crystal & symmetry & method & result \\
\hline
orthorhombic Sr4PdAg3 & Pmm2 & r²SCAN & average Bader volume of Sr 22.8 Å^3; average Bader volume of Pd 37.7 Å^3; average Bader volume of Ag 38.4 Å^3 \\
monoclinic Pt2PdIn & P2_1/m & r²SCAN & Pd–In nearest-neighbor distance 2.73 Å; first-neighbor distance r(Pt–Pt) 2.77 Å \\
Y4Zn2S & C2/m & r²SCAN & largest local spin moment inside an integration sphere 0.07 Bohr magnetons \\
tetragonal Mg3HfZn4 & I4/mmm & r²SCAN & principal EFG component Vzz at the Hf site -10.9 ×10²¹ V/m²; asymmetry parameter η of the Hf EFG tensor 0.00; Hf quadrupolar coupling constant CQ (absolute value) 888 MHz; highest-frequency Hf NQR line 190 MHz; principal EFG component Vzz at the Zn site -2.78 ×10²¹ V/m²; asymmetry parameter η of the Zn EFG tensor 0.76 \\
La2PtCu & Amm2 & r²SCAN & copper 3d occupation number per atom 9.7; occupied Cu 3d band centre relative to EF -3.19 eV \\
cubic ZrIn3 & Pm-3m & r²SCAN & reflectance at 450 nm 53 %; reflectance at 550 nm 59 %; reflectance at 633 nm 54 %; reflectance at 650 nm 53 % \\
orthorhombic CuAu4Sn & Pmmm & r²SCAN & density of states at the Fermi level 0.28 per eV per atom \\
monoclinic C8H18Cd2Cl4N2O6 & P2_1/c & r2SCAN+rVV10 & m*_DOS,h 7.2 m_0; valence-band effective DOS at room temperature 4.8e+20 per cm³; VB1–VB2 splitting 0.00 eV \\
orthorhombic C8H6N2O4 & C222_1 & r2SCAN+rVV10 & electron density-of-states effective mass 14 m_0; Nc at room temperature 1.3e+21 per cm³; ΔE to next CB 0.00 eV; hole effective mass 2.9 m_0; m*_DOS,h 3.4 m_0; valence-band effective DOS at room temperature 1.6e+20 per cm³ \\
triclinic Mn2FeMoO6 & P1 & r2SCAN+U & μ0M 0.42 T \\
BiNiSbO6 & P42nm & r2SCAN+U & average QTAIM charge of Bi 2.66 e; average QTAIM charge of Ni 1.41 e; average QTAIM charge of Sb 3.08 e; average QTAIM charge of O -1.19 e \\
orthorhombic Zr2Mo3Si4 & Pnma & r²SCAN & Zr 4d partial density of states at the Fermi level per eV per Zr atom 0.63; Mo 4d partial density of states at the Fermi level per eV per Mo atom 0.90; Si 3p partial density of states at the Fermi level per eV per Si atom 0.11 \\